Calculations on S hopping between interstitial positions in IrO₂ [P4₂/mnm, #136] (S on the O site with that atom kicked out in the ground state, along the fastest diffusion direction, [001], at 1 bar S₂, assuming a dilute solution and no compound formation) with RPBE + harmonic transition-state theory on rescaled r2SCAN geometries and vibrations (remark: not checked against measurements) yield a log10 permeability in atoms/(m·s) at 100 °C of -54.3, a log10 permeability in atoms/(m·s) at 400 °C of -22.4 and a log10 permeability in atoms/(m·s) at 800 °C of -7.6. With ωB97M-V/C-PCM//B3LYP-D4, we obtain for H₂SO₄-mediated Ga–O bond scission in the Ga₂O₃ model cluster Ga(OH)₂(H₂O)-OGa(OH)₂(H₂O) in water (3 more waters included explicitly, 1 mol dm⁻³ etchant with its components already associated, metal first takes up the new ligand) (remark: this method missed its lab check; includes the metal's uptake of water; the metal may hold too few waters; forms with a further bridge, which can be much lower, were left out) a ΔG_RC relative to isolated reactants (T = 25 °C) of -65.4 kJ mol⁻¹, a Gibbs free energy of the first transition state (Ga-O bond formation) relative to the separated reactants at 25 °C of -50.5 kJ mol⁻¹, a Gibbs free energy change from the separated reactants to the bond-intact intermediate bearing a new non-water ligand on the metal center at 25 °C of -103.1 kJ mol⁻¹, a ΔG(TS2, Ga–O cleavage + H transfer) vs. separated reactants at 25 °C of -40.7 kJ mol⁻¹ and a G(product complex) − G(separated reactants) at 25 °C of -77.4 kJ mol⁻¹.